DFT results

DFT-PBEsol predicts that Hf4Si2CN in P-3m1 has an elastic tensor component C33 of 323.4 GPa, an elastic tensor component C44 of 146.1 GPa, a Poisson's ratio (Hill) of 0.243, a vL (polycrystal) of 5.459 km/s, a S-wave velocity of the polycrystalline material of 3.179 km/s and a Debye temperature ΘD from the average sound velocity of 427.4 K.

DFT (r2SCAN) gives BaRu2SiP in I4mm, #107 an elastic tensor component C33 of 77.93 GPa, an elastic tensor component C44 of 47.79 GPa, a Poisson's ratio (Hill) of 0.229, a vL (polycrystal) of 4.837 km/s, a S-wave velocity of the polycrystalline material of 2.869 km/s and a Debye temperature ΘD from the average sound velocity of 347.5 K.

DFT-PBEsol gives VMn4Mo5 in P4/mmm, #123 an elastic tensor component C33 of 400.5 GPa, an elastic tensor component C44 of 88.20 GPa, a Poisson's ratio (Hill) of 0.359, a vL (polycrystal) of 6.433 km/s, a S-wave velocity of the polycrystalline material of 3.014 km/s and a Debye temperature ΘD from the average sound velocity of 428.5 K.

DFT-PBEsol predicts that BaV5O8 in P4/m, #83 has an elastic tensor component C33 of 538.8 GPa, an elastic tensor component C44 of 122.4 GPa, a Poisson's ratio (Hill) of 0.247, a vL (polycrystal) of 7.820 km/s, a S-wave velocity of the polycrystalline material of 4.531 km/s and a Debye temperature ΘD from the average sound velocity of 684.2 K.

DFT-PBEsol predicts that YGeTaO6 in P-31c (on the lattice of YTiTaO6) has an elastic tensor component C33 of 180.3 GPa, an elastic tensor component C44 of 75.60 GPa, a Poisson's ratio (Hill) of 0.292, a vL (polycrystal) of 6.173 km/s, a S-wave velocity of the polycrystalline material of 3.343 km/s and a Debye temperature ΘD from the average sound velocity of 481.0 K.

DFT-PBEsol gives CuAuNiSn2 in P3m1 an elastic tensor component C33 of 222.9 GPa, an elastic tensor component C44 of 30.93 GPa, a Poisson's ratio (Hill) of 0.357, a vL (polycrystal) of 3.954 km/s, a S-wave velocity of the polycrystalline material of 1.867 km/s and a Debye temperature ΘD from the average sound velocity of 241.6 K.

DFT-PBEsol gives LaYBi2 in P4/mmm an elastic tensor component C33 of 139.7 GPa, an elastic tensor component C44 of 17.74 GPa, a Poisson's ratio (Hill) of 0.270, a vL (polycrystal) of 3.425 km/s, a S-wave velocity of the polycrystalline material of 1.923 km/s and a Debye temperature ΘD from the average sound velocity of 198.9 K.

hybrid DFT (HSE06) gives SrPdCl6 in R-3, #148 an elastic tensor component C33 of 40.80 GPa, an elastic tensor component C44 of 13.72 GPa, a S-wave velocity of the polycrystalline material of 1.729 km/s and a Debye temperature ΘD from the average sound velocity of 192.9 K.

DFT (r2SCAN) gives CoNi2InSb in P3m1, #156 an elastic tensor component C33 of 238.4 GPa, an elastic tensor component C44 of 56.32 GPa, a Poisson's ratio (Hill) of 0.326, a vL (polycrystal) of 4.916 km/s, a S-wave velocity of the polycrystalline material of 2.499 km/s and a Debye temperature ΘD from the average sound velocity of 336.1 K.

DFT (r2SCAN) gives Ti3Ni4 in I4/mmm, #139 (with the lattice vectors of Ti3Pd4) an elastic tensor component C33 of 23.99 GPa, an elastic tensor component C44 of 43.39 GPa, a Poisson's ratio (Hill) of -0.132, a vL (polycrystal) of 3.261 km/s, a S-wave velocity of the polycrystalline material of 2.437 km/s and a Debye temperature ΘD from the average sound velocity of 312.6 K.

DFT (r2SCAN) predicts that Au2CuTiTe4 in I-42m, #121 has an elastic tensor component C33 of 65.17 GPa, an elastic tensor component C44 of 6.71 GPa and a Poisson's ratio (Hill) of 0.459.

BEEF-vdW gives CaZrSO6 in P312 an elastic tensor component C33 of 118.2 GPa, an elastic tensor component C44 of 33.80 GPa, a Poisson's ratio (Hill) of 0.301, a vL (polycrystal) of 6.625 km/s, a S-wave velocity of the polycrystalline material of 3.534 km/s and a Debye temperature ΘD from the average sound velocity of 506.2 K.

DFT-PBEsol gives Nb3ZrBi2P2 in P3m1, #156 an elastic tensor component C33 of 174.9 GPa, an elastic tensor component C44 of 100.0 GPa, a Poisson's ratio (Hill) of 0.308, a vL (polycrystal) of 4.839 km/s, a S-wave velocity of the polycrystalline material of 2.547 km/s and a Debye temperature ΘD from the average sound velocity of 314.0 K.

DFT (r2SCAN) predicts that Zn4S3Se in P-4m2, #115 has an elastic tensor component C33 of 104.2 GPa, an elastic tensor component C44 of 48.39 GPa, a Poisson's ratio (Hill) of 0.302, a vL (polycrystal) of 5.229 km/s, a S-wave velocity of the polycrystalline material of 2.785 km/s and a Debye temperature ΘD from the average sound velocity of 340.4 K.

BEEF-vdW predicts that InBPSb in P3m1 has an elastic tensor component C33 of 182.9 GPa, an elastic tensor component C44 of 31.67 GPa, a Poisson's ratio (Hill) of 0.231, an empirically estimated Vickers hardness of 6.625 GPa, a vL (polycrystal) of 4.947 km/s and a S-wave velocity of the polycrystalline material of 2.925 km/s.

DFT (r2SCAN) gives SrHfTeO6 in P312 (on the lattice of SrPtTeO6) an elastic tensor component C33 of 118.9 GPa, an elastic tensor component C44 of 43.84 GPa, a Poisson's ratio (Hill) of 0.327, a vL (polycrystal) of 5.311 km/s, a S-wave velocity of the polycrystalline material of 2.694 km/s and a Debye temperature ΘD from the average sound velocity of 370.7 K.

DFT-PBEsol predicts that BaLaTi2S5 in P4/mmm, #123 has an elastic tensor component C33 of 115.8 GPa, an elastic tensor component C44 of 26.96 GPa, a Poisson's ratio (Hill) of 0.280, a vL (polycrystal) of 5.395 km/s, a S-wave velocity of the polycrystalline material of 2.983 km/s and a Debye temperature ΘD from the average sound velocity of 357.9 K.

DFT-PBEsol predicts that Zr3PdNiCuAl3 in P-6 has an elastic tensor component C33 of 175.4 GPa, an elastic tensor component C44 of 92.29 GPa, a Poisson's ratio (Hill) of 0.314, a vL (polycrystal) of 5.825 km/s, a S-wave velocity of the polycrystalline material of 3.034 km/s and a Debye temperature ΘD from the average sound velocity of 398.1 K.

DFT (LDA) gives K2InH5 in P4/mmm an elastic tensor component C33 of 74.15 GPa, an elastic tensor component C44 of 13.35 GPa, a Poisson's ratio (Hill) of 0.247, a vL (polycrystal) of 3.854 km/s, a S-wave velocity of the polycrystalline material of 2.234 km/s and a Debye temperature ΘD from the average sound velocity of 293.7 K.

DFT (r2SCAN) predicts that Hf4GaGeSi2 in P-6m2, #187 has an elastic tensor component C33 of 191.3 GPa, an elastic tensor component C44 of 95.42 GPa, a Poisson's ratio (Hill) of 0.340, a vL (polycrystal) of 4.180 km/s, a S-wave velocity of the polycrystalline material of 2.060 km/s and a Debye temperature ΘD from the average sound velocity of 254.4 K.

DFT (r2SCAN) gives Pd7Cu in I4/mmm, #139 an elastic tensor component C33 of 222.7 GPa, an elastic tensor component C44 of 72.53 GPa, a Poisson's ratio (Hill) of 0.373, a vL (polycrystal) of 4.653 km/s, a S-wave velocity of the polycrystalline material of 2.096 km/s and a Debye temperature ΘD from the average sound velocity of 288.5 K.

DFT-PBEsol predicts that Ta5W4Co in P4/mmm, #123 has an elastic tensor component C33 of 408.3 GPa, an elastic tensor component C44 of 67.82 GPa, a Poisson's ratio (Hill) of 0.354, a vL (polycrystal) of 4.580 km/s, a S-wave velocity of the polycrystalline material of 2.178 km/s and a Debye temperature ΘD from the average sound velocity of 289.3 K.

DFT (r2SCAN) predicts that LiSc4Ir2 in R-3m, #166 has an elastic tensor component C33 of 132.2 GPa, an elastic tensor component C44 of 38.74 GPa, a Poisson's ratio (Hill) of 0.389, a vL (polycrystal) of 4.417 km/s, a S-wave velocity of the polycrystalline material of 1.884 km/s and a Debye temperature ΘD from the average sound velocity of 237.3 K.

DFT-PBEsol gives Nb2VAu2 in I4/mmm, #139 an elastic tensor component C33 of 259.6 GPa, an elastic tensor component C44 of 38.17 GPa, a Poisson's ratio (Hill) of 0.387, a vL (polycrystal) of 4.539 km/s, a S-wave velocity of the polycrystalline material of 1.948 km/s and a Debye temperature ΘD from the average sound velocity of 258.1 K.

DFT (r2SCAN) predicts that LiSc4Co2 in R-3m (remark: doubtful: it relaxed to a cell whose proportions differ from the given one's by over 8%) has an elastic tensor component C33 of 120.8 GPa, an elastic tensor component C44 of 30.35 GPa, a Poisson's ratio (Hill) of 0.364, a vL (polycrystal) of 5.221 km/s, a S-wave velocity of the polycrystalline material of 2.415 km/s and a Debye temperature ΘD from the average sound velocity of 310.0 K.

DFT (r2SCAN) predicts that BaAl2Sn2O8 in P-3, #147 has an elastic tensor component C33 of 104.8 GPa, an elastic tensor component C44 of 19.63 GPa, a Poisson's ratio (Hill) of 0.358, a vL (polycrystal) of 5.162 km/s, a S-wave velocity of the polycrystalline material of 2.427 km/s and a Debye temperature ΘD from the average sound velocity of 314.1 K.

DFT-PBEsol gives TiCo2Al5 in I4/mmm, #139 an elastic tensor component C33 of 212.2 GPa, an elastic tensor component C44 of 106.7 GPa, a Poisson's ratio (Hill) of 0.215, a vL (polycrystal) of 7.551 km/s, a S-wave velocity of the polycrystalline material of 4.550 km/s and a Debye temperature ΘD from the average sound velocity of 629.5 K.

hybrid DFT (HSE06) gives InAl4AsSb4 in I-4, #82 (P = 1 GPa) an elastic tensor component C33 of 91.60 GPa, an elastic tensor component C44 of 41.84 GPa, a Poisson's ratio (Hill) of 0.274, a vL (polycrystal) of 4.781 km/s, a S-wave velocity of the polycrystalline material of 2.668 km/s and a Debye temperature ΘD from the average sound velocity of 290.0 K.

DFT (r2SCAN) gives YAuSi in P63/mmc an elastic tensor component C33 of 116.6 GPa, an elastic tensor component C44 of 49.92 GPa, a Poisson's ratio (Hill) of 0.286, a vL (polycrystal) of 4.610 km/s, a S-wave velocity of the polycrystalline material of 2.523 km/s and a Debye temperature ΘD from the average sound velocity of 305.2 K.

HISS predicts that Nb4Cu3 in P6/mmm, #191 has an elastic tensor component C33 of 345.6 GPa, an elastic tensor component C44 of 68.36 GPa, a Poisson's ratio (Hill) of 0.326, a vL (polycrystal) of 5.553 km/s, a S-wave velocity of the polycrystalline material of 2.822 km/s and a Debye temperature ΘD from the average sound velocity of 379.9 K.

DFT-PBEsol gives Ca4Zn2N2BiSb in P4/mmm, #123 an elastic tensor component C33 of 128.1 GPa, an elastic tensor component C44 of 62.38 GPa, a Poisson's ratio (Hill) of 0.216, a vL (polycrystal) of 4.990 km/s, a S-wave velocity of the polycrystalline material of 3.003 km/s and a Debye temperature ΘD from the average sound velocity of 365.1 K.

LC-ωPBE+SOC gives Sr2AuP in R3m, #160 (with the lattice vectors of Ba2AuP) an elastic tensor component C33 of 25.48 GPa, an elastic tensor component C44 of 1.14 GPa and a Poisson's ratio (Hill) of 0.324.